DFT results

AuNiV2 in P4/mmm, no. 123, neutral missing Au atom, 32-atom supercell / HSE12 / density of states within about 0.4 eV of the Fermi energy 0.520 states/eV per atom
filled skutterudite Pt4SrGe12, substitutional Au on the Pt site, doped with 25% gold / DFT-r2SCAN (remark: doubtful: the average over energy may be far from the value at the Fermi level itself, and can even change the other way) / density of states within about 0.4 eV of the Fermi energy 0.439 states/eV per atom
Ta2Ti3Ge3 in P63/mcm, no. 193 / DFT (LDA) / density of states within about 0.4 eV of the Fermi energy 0.748 states/eV per atom
CaMgSc2Zn4 in R-3m / DFT-HSE06 / density of states within about 0.4 eV of the Fermi energy 0.420 states/eV per atom
GaCo5Mn4 in P4/mmm, no. 123, substitutional Ni on the Co site (next to 6 Co and 8 Mn), 1 out of 20 / DFT-PBEsol / density of states within about 0.4 eV of the Fermi energy 0.806 states/eV per atom / spin polarisation in the vicinity of the Fermi level 65.14 % / M_tot per cell 65.66 Bohr magnetons / highest spin moment of any atom 2.849 Bohr magnetons
CuZrSc4 in P4/mmm, no. 123, substitutional Zn on the Cu site, 1 out of 4 / DFT-r2SCAN / density of states within about 0.4 eV of the Fermi energy 1.223 states/eV per atom
MoZr4HfN6 in P3m1, no. 156, substitutional W on the Zr site (site 1 of 4), 1 out of 16 / DFT-r2SCAN / density of states within about 0.4 eV of the Fermi energy 0.327 states/eV per atom
Al4N2PAs in Cm, no. 8 / DFT-r2SCAN / density of states within about 0.4 eV of the Fermi energy 0.078 states/eV per atom
Co2B in I4/mcm, V substituting for Co, 1 in 16 / DFT-r2SCAN / density of states within about 0.4 eV of the Fermi energy 0.702 states/eV per atom / spin polarisation in the vicinity of the Fermi level -45.52 % / M_tot per cell 19.41 Bohr magnetons / highest spin moment of any atom 1.564 Bohr magnetons
Co4FeMn3 in Pmm2, no. 25 / rev-vdW-DF2 / density of states within about 0.4 eV of the Fermi energy 1.395 states/eV per atom / spin polarisation in the vicinity of the Fermi level 10.80 % / highest spin moment of any atom 1.378 Bohr magnetons
Ba2CaMg3 in P4/mmm, Zr substituting for Ca, 25% Zr / TASK / density of states within about 0.4 eV of the Fermi energy 0.796 states/eV per atom
InNi2U in Fm-3m, no. 225 / DFT-r2SCAN / density of states within about 0.4 eV of the Fermi energy 1.474 states/eV per atom
Ge3Si2C in P3m1, no. 156 / DFT-HSE06 / density of states within about 0.4 eV of the Fermi energy 0.053 states/eV per atom
Sn2Zn3CuPt in P63/mmc, no. 194 / BEEF-vdW / density of states within about 0.4 eV of the Fermi energy 0.270 states/eV per atom
W4HfO12 in I4/mmm, no. 139 / r2SCAN+SOC / density of states within about 0.4 eV of the Fermi energy 0.293 states/eV per atom
PdPtSb2 in P-3m1 / r2SCAN+SOC / density of states within about 0.4 eV of the Fermi energy 0.472 states/eV per atom